Calculated properties

one-shot HSE06 on r2SCAN+rVV10 orbitals and geometries run on vacuum-separated HfO2 (111) slab containing 6 cation planes and constructed from the non-centrosymmetric orthorhombic structure (space group Pca2_1), polar axis [001], adsorbed species: OH⁻ (positive face) and H⁺ (negative face), 1 each per 45 Å² (remark: not checked against measurements) finished: surface energy σ (mean of both faces, relative to the crystal and free H2O at 0 K) = 0.97 J/m2, E − E_ref (ref.: bulk monoclinic P21/c with isolated H2O at 0 K) = 298.9 meV per cation, bulk energy of the parent phase with respect to monoclinic P21/c bulk = 71.9 meV per cation, reaction energy relative to the bare film per pair of charges added to the surfaces, with uptake of H2O (negative if favorable) = -2.344 eV